Crystal; System; Method; Remark; Standard reduction potential vs SHE [V]
aqueous redox couple [TeO2F4]²⁻/[TeOF4]²⁻, written as [TeO2F4]²⁻ + 2 H⁺ + 2 e⁻ ⇌ [TeOF4]²⁻ + H2O; -; ωB97M-V/SMD//B3LYP-D4 with no outer waters; "this method missed its lab check; the method's mean absolute error on like measurements is 0.49 V"; 1.13
aqueous half-reaction [VOF(H2O)4]⁺ + e⁻ ⇌ [VF(OH)2(H2O)3]; -; ωB97M-V/C-PCM//B3LYP-D4 with no outer waters and a literature proton hydration energy; the same calculation in ωB97M-V/SMD missed its lab check; 0.45
aqueous redox couple [TiF3(OH)2]⁻/[TiF3(OH)(H2O)2]⁻, written as [TiF3(OH)2]⁻ + H2O + H⁺ + e⁻ ⇌ [TiF3(OH)(H2O)2]⁻; -; ωB97M-V/SMD//B3LYP-D4 with 12 explicit outer waters; the method's mean absolute error on like measurements is 0.19 V; 0.18
aqueous reduction reaction [Ni(NH3)5(H2O)]³⁺ + e⁻ ⟶ [Ni(NH3)5(H2O)]²⁺; -; r2SCAN-D4/SMD//B3LYP-D4 with no outer waters and a literature proton hydration energy; "the same calculation in ωB97M-V/SMD missed its lab check; the method's mean absolute error on like measurements is 0.26 V"; 1.13
single-electron reduction of the [WO2F2(OH)(H2O)]⁻ anion to the [WOF2(OH)3]²⁻ dianion in aqueous solution; -; PBE0-D3(BJ)/SMD//B3LYP-D4 with no outer waters and a literature proton hydration energy; "the same calculation in ωB97M-V/SMD missed its lab check; the method's mean absolute error on like measurements is 0.38 V"; -1.29
the aqueous half-reaction [PtCl2(OH)2(H2O)2] + 2 e⁻ ⇌ [PtCl2(OH)2]²⁻ + 2 H2O; -; LC-ωPBE-D3(BJ)/SMD//B3LYP-D4 with no outer waters and a literature proton hydration energy; "the same calculation in ωB97M-V/SMD missed its lab check; the method's mean absolute error on like measurements is 0.44 V"; 0.69
aqueous half-reaction [As(C6H4O2)(OH)4]⁻ + 2 e⁻ ⇌ [AsO2(C6H4O2)]³⁻ + 2 H2O; ligand, in any protonation state: catecholate; ωB97M-V/SMD//B3LYP-D4 with 12 explicit outer waters; the method's mean absolute error on like measurements is 0.19 V; -0.44
aqueous redox couple [WOF2(OH)2]⁻/[WF2(OH)3(H2O)]⁻, written as [WOF2(OH)2]⁻ + H2O + H⁺ + e⁻ ⇌ [WF2(OH)3(H2O)]⁻; -; ωB97M-V/SMD//B3LYP-D4 with no outer waters; "this method missed its lab check; the method's mean absolute error on like measurements is 0.49 V"; -1.06